stannite Cu2HgSiTe4(101) surface, outermost layer half a plane of Hg, subsurface Te, from the bulk band edges / r2SCAN+rVV10 / ionization energy 4.5 eV
yttrium ruthenium oxide YRuO4 (P2_1/c, monoclinic), (001) surface, outermost layer O, subsurface Y, from the bulk band edges / DFT-r2SCAN / ionization energy 5.3 eV
Cu2 S1 Se3 Sn1 Zn1(1-10) surface (P1, triclinic), outermost layer CuSnSeS, subsurface ZnSe, from the bulk band edges / DFT-r2SCAN / ionization energy 5.3 eV
C10H8N14Zn (P-1), (010) surface, ending in N (out of 3 N) over N (out of HN2), half a plane of H, HN (out of HN2), 2 N (out of 3 N) and H, from the bulk band edges / DFT-HSE06 / ionization energy 6.2 eV
copper manganese oxide CuMnO2 (C2/m, monoclinic), (31-1) surface, outermost layer CuMnO2, subsurface CuMnO2, from the bulk band edges / r2SCAN+U / ionization energy 4.7 eV
ordered WSe1.5S0.5(0001) surface (P-6m2, hexagonal), outermost layer Se, subsurface W, Se, Se, W, Se and S, from the bulk band edges / r2SCAN+rVV10 / ionization energy 5.1 eV
rubidium gadolinium copper sulfide RbGd2CuS4 (Cmcm, orthorhombic), (001) surface, outermost layer half a plane of RbCuS, subsurface S, from the bulk band edges / DFT-HSE06 / ionization energy 5.1 eV
Al4 B2 Co1 O10(100) surface (P2_1/c, monoclinic), outermost layer half a plane of Co, subsurface O, from the bulk band edges / DFT-HSE06 / ionization energy 6.2 eV
wurtzite InP(10-10) surface (P6_3mc, hexagonal), outermost layer InP, subsurface InP, from the bulk band edges / DFT-HSE06 / ionization energy 5.5 eV; vs experiment: InP (phase not stated): ionisation energy = 5.69 eV (photothreshold)
beta-K2Hg3Ge2S8(10-1) surface, outermost layer 2 S, subsurface 2 S and Ge, from the bulk band edges / DFT-HSE06 / ionization energy 6.1 eV
manganese tin fluoride MnSnF4 (P-1, triclinic), (1-10) surface, outermost layer half a plane of Sn2F2, subsurface F, from the bulk band edges / r2SCAN+U / ionization energy 6.1 eV
gallium bismuth arsenide Ga8BiAs7 (F-43m, cubic), (100) surface, outermost layer half a plane of Ga, subsurface BiAs3, 4 Ga and 4 As, from the bulk band edges / DFT-r2SCAN / ionization energy 4.2 eV
Ba4In2Te2S5 (P4/mbm), (101) surface, ending in half a plane of S over S and BaInS, from the bulk band edges / DFT-HSE06 / ionization energy 5.6 eV
strontium nickel ruthenium oxide SrNiRuO6 (C2, monoclinic), (021) surface, outermost layer O, subsurface Ni, from the bulk band edges / r2SCAN+U / ionization energy 5.3 eV
As2 Ni1 O6(10-11) surface (P-31m, trigonal), outermost layer O, subsurface O and As, from the bulk band edges / r2SCAN+U / ionization energy 8.4 eV
perovskite YCrO3(121) surface, outermost layer O, subsurface 3 O, from the bulk band edges / r2SCAN+U / ionization energy 5.8 eV